We ran rev-vdW-DF2 on 1T-chromium ditelluride and found that its enthalpy of formation is -0.2 eV atom⁻¹. We ran HSE06 hybrid DFT on rhombohedral SrPb3S4 [R-3m] and found that its enthalpy of formation is -1.0 eV atom⁻¹.